Simulation summary

Al₃Zn₂ (P3̄m1), neutral Zn on the Al site (next to 6 Al and 6 Zn), 35-atom cell by HSE06 => electronic density of states near the Fermi level (within about 0.4 eV) 0.324 states/eV per atom